Calculated properties

Task: estimate the DFT (r2SCAN) result for MnTiO3 (space group R3c) (-3% biaxial strain in the (0001) plane).
Answer: lattice strain Δd/d_0 of the (0001) planes 3.032 %

Task: estimate the CHGNet 0.3.0 (machine-learned potential) result for Lu2Si2O7 (space group C2/m).
Answer: bulk modulus B 145 GPa

Q: What does LDA (VWN) give for monoclinic Al2 N6 Sc3 Y1 (space group C2, No. 5) (biaxially strained by +2% in the (001) plane)?
A: The calculated minimum direct band gap is 1.310 eV.

Q: What does DFT (PBE) give for LaLuO3 (space group C2/m) (+1.5% uniaxial strain along [010])?
A: The E(ε) − E(0) is 0.852 meV atom⁻¹ and the uniaxial stress (tension positive) is 1.367 GPa.